Formula  Symmetry  Case  Method  Remark  Result
Y3ZrAs4  Cmmm  Sb substituting for As (next to 4 Y and 2 Zr), 1 in 16  r2SCAN  -  lattice constant a 8.140 Å; b 11.48 Å; c 4.053 Å; ⟨d⟩ from the doped site to its 6 NNs 2.965 Å; volume change per atom 1.344 %
Zr2PS2  R-3m  N substituting for S, 1 in 14  r2SCAN+D3(BJ)  -  density of states N(E) averaged over approximately E_F ± 0.4 eV 0.239 states/eV per atom
AgCuHgS4Si  I-4  (100) slab, 8.3 Å thin film  HSEsol  -  ionization potential 6.26 eV
Ge4NbNi4W3  Pm  -  HSE06  -  density of states N(E) averaged over approximately E_F ± 0.4 eV 0.296 states/eV per atom; ΔH_mix relative to NbNiGe (Pnma) and WNiGe (Pnma) -11.30 meV per atom
AlCuIrNi  F-43m  (110) slab, 6.2 Å thin film  HSE06  doubtful: it includes the strain energy of another functional's geometry  specific surface energy 2.10 J m⁻²
As5Ga6P  P-4m2  neutral point defect P_As (site 2 of 3), calculated in a cell of 24 atoms  LDA  -  computed largest eigenvalue gap in the neighborhood of the Fermi level 0.612 eV; computed E_gap (HOMO-LUMO) 0.612 eV
AlV15  Pm-3m  -  rMS-RPBEl  -  density of states N(E) averaged over approximately E_F ± 0.4 eV 1.424 states/eV per atom
Ga2In3N8Sc3  P2/m  neutral point defect V_Sc (site 2 of 2), calculated in a cell of 32 atoms  LDA (VWN)  doubtful: the moment doesn't fit the electron count, so bands are partly filled on this k-mesh  net spin magnetization integrated over the cell 0.660 μB; largest atomic spin magnetic moment 0.050 μB
CsRbHg3Sn2S8  P1  -  r2SCAN  -  bulk modulus B_0 16 GPa
Cl2K  C2/m  (001) slab, 8.8 Å thin film  r2SCAN  -  ionization potential 7.38 eV
SeTeY2  P4mm  (110) slab, 11.6 Å thin film  vdW-DF3-opt1  -  density of states N(E) averaged over approximately E_F ± 0.2 eV 0.622 states/eV per atom
F8Ge2Sn  C2/m  nanosheet, 2L  LDA  -  ionization potential 7.33 eV